Simulation summary

Crystal; System; Functional; Remark; Result
antipolar orthorhombic Pbca Hf0.5Zr0.5O2 with a lanthanum cation fraction of 6.25% and a compensating oxygen-vacancy concentration of 1.56% of O sites; clamped to the polar phase's (001) plane at 0% biaxial strain, in its own lowest orientation, one quasi-random Hf15Zr15La2O63 cell; r2SCAN+rVV10; -; "average Bader charge per La atom 2.14 e; average Bader charge per Hf atom 2.73 e; average Bader charge per Zr atom 2.68 e; average Bader charge per O atom -1.36 e"
isolated slab with 8 metal-atom layers built from bulk ferroelectric Pca21 HfO2 in the (011) orientation; polar axis c, at +3% biaxial strain, with 1 × (OH⁻ added on the positive face and H⁺ added on the negative face) per 39 Å² cell; r2SCAN+rVV10; not checked against measurements; "mean QTAIM charge of the cations in cation plane 7 from the surface at the positive end of the polarization 2.68 e; mean QTAIM charge of the cations in cation plane 8 from the surface at the positive end of the polarization 2.60 e"
amorphous SiO2 surface at a coverage of 4.1 OH per nm²; reacted Mo(NMe2)4 (turned into C8H25MoN4 (with H from the slab, on O)), coverage 0.69 per nm²; r2SCAN on r2SCAN+rVV10 geometries; "one small patch, and a learned potential made the glass; the surface is metastable, as it has a lower form; other products may be lower"; adsorbate-induced VL shift vs. the surface before adsorption -0.32 eV
interstitial O in amorphous InGaZnO4 of low density (5.24 g/cm³); at a site where it rests at charge 0 as a peroxide ion, with O bonded to In at 2.18 Å, In at 2.21 Å, and O bonded to Ga at 1.96 Å, In at 2.22 Å, Fermi level at the conduction band minimum, against ½O2; HSE06 (relaxed in HSE06); "a learned potential made the glass; not checked against measurements, and a related check on crystals missed; one site in one model"; "charged-state formation energy (q = 0) 0.66 eV; charged-state formation energy (q = -2) -2.10 eV"
gas-phase reaction Si(CH3)2(N(CH3)2)2 + Si(NH2)(OSiH3)3 → Si(CH3)2(N(CH3)2)(NHSi(OSiH3)3) + HN(CH3)2; "second reactant: a molecular model of an amino group on oxide; surface modeled: silicon oxynitride"; PW6B95-D3(BJ)//ωB97X-D3(BJ); not checked against measurements; enthalpy change from reactants to products at 298 K -34.0 kJ/mol
step with initial state CN* and final state C* + N* on Ir (111); -; harmonic transition-state theory on r2SCAN+rVV10//rev-vdW-DF2; the same calculation in rev-vdW-DF2 missed its lab check on barriers; "log10 of the forward rate constant in s⁻¹ at 200 °C -3.8; log10 of the forward rate constant in s⁻¹ at 300 °C -1.0; log10 of the forward rate constant in s⁻¹ at 400 °C 1.0; log10 of the reverse rate coefficient in s⁻¹ per surface site at 300 °C, for unit coverages of the reacting species -5.3"
amorphous In2O3; O atom (bonded to 4 In at 2.09 to 2.36 Å), defect-free, quenched sample 1; HSE06 on r2SCAN geometries; "such values missed their lab check; a learned potential made the glass"; NQCC C_Q for ¹⁷O -2.15 MHz
dissociative electron attachment to gas-phase Te(SH) giving Te⁻ + SH; -; r2SCAN-D4//ωB97X-D3(BJ); not checked against measurements; reaction threshold energy from thermochemistry at 0 K 0.43 eV